Calculated properties

HSE06 gives Cs$_3$Pr$_2$TmS$_6$ (space group C2/m, no. 12) (remark: 4f levels left out) a calculated band-gap energy of 3.00 eV.

HSE06 predicts that NiRh$_2$S$_4$ (space group Imma, no. 74) has a calculated band-gap energy of 0.00 eV.

r2SCAN gives Ni7Cu (space group Fm-3m) a calculated band-gap energy of 0.00 eV.

HSE06 gives C$_6$H$_{16}$F$_2$N$_4$O$_2$ (space group P1, no. 1) a calculated band-gap energy of 6.77 eV.

HSE06 predicts that YCuMgSe3 (space group P21/m) has a calculated band-gap energy of 1.57 eV.

r2SCAN predicts that CaNb$_2$Al$_4$ (space group I4/mmm, no. 139) has a calculated band-gap energy of 0.00 eV.

HSE06 gives Cs$_6$Te$_2$Se (space group Immm, no. 71) a calculated band-gap energy of 2.64 eV.

r2SCAN predicts that ScPd$_4$ (space group Imma, no. 74) has a calculated band-gap energy of 0.00 eV.